DFT results

formula & symmetry & theory & computed minimum vertical band gap [eV] \\
\hline
InGaAl2N4 & #156 & B3LYP & 2.633 \\